Simulation summary

Compound; Space group; Theory; ΔEf [eV per atom]
trigonal rubidium magnesium uranium bromide RbMgUBr6; P-31c; r2SCAN+U; -1.8
orthorhombic barium aluminum silicide Ba7Al4Si9; Fmm2; r²SCAN; -0.5
rhombohedral Eu2SAt2; R-3m; r2SCAN+rVV10; -1.9
Ti3Ta2Co2; C2/m; r²SCAN; -0.1
orthorhombic intermetallic Fe2CoAl; Immm; r²SCAN; -0.2
monoclinic Tl5AtCl4; C2/m; r2SCAN+rVV10; -1.1
Hf2Al3; P4/m; r²SCAN; -0.4
tetragonal cesium neptunium oxide Cs4Np3O10; I4/mmm; r²SCAN; -2.8
rhombohedral potassium bismuth copper fluoride K2BiCu3F12; R-3m; r²SCAN; -2.3
Rb3GeF7; P4/mbm; r²SCAN; -3.0
monoclinic cesium potassium telluride CsKTe5; Cm; r2SCAN+rVV10; -0.6
Ti2VNi12Al; P-6m2; r²SCAN; -0.4
triclinic intermetallic NbPd4Cu2; P1; r²SCAN; -0.2
Ba2HoTaO6; Fm-3m; r²SCAN; -3.5
monoclinic C14H20BN; P2_1/m; r2SCAN+rVV10; -0.1
hexagonal intermetallic Ca2Au3In6; P-62m; r²SCAN; -0.5
monoclinic hafnium titanium arsenide Hf2Ti3As2; C2/m; r²SCAN; -0.8
YRu4B4; I41/acd; r²SCAN; -0.5
tetragonal intermetallic Zr2NbGa; P4/mmm; r²SCAN; -0.3
tetragonal nickel aluminum germanide Ni7AlGe2; I4/mmm; r²SCAN; -0.2
tetragonal rubidium potassium gold oxide Rb2K5Au3O2; I4/mmm; r²SCAN; -0.7
Y2Ni3Cu4; Fmmm; r²SCAN; -0.3
monoclinic silver copper fluoride Ag4Cu2F9; C2/c; r²SCAN; -1.4
Mg8In5Ga; I-4; r²SCAN; 0.0